HSE06 ΔSCF on r2SCAN+rVV10 geometries run on fluorinated monoclinic HfO2(-111), with 18.3 F per nm², Hf atom (bonded to 4 N, and to 2 F of the surface) of intact adsorbed Hf(NMe2)4, coverage 0.76 per nm² (remark: its lab check passed, but had no case like this; the surface is metastable, as it has a lower form; its calibration, in a metal, may not carry over; a bond of the surface opens; less sure for a transition metal in a compound) finished: binding energy Eb of the hafnium 4f7/2 level with respect to the vacuum level of the surface without adsorbates (calibrated to one measured line) = 23.16 eV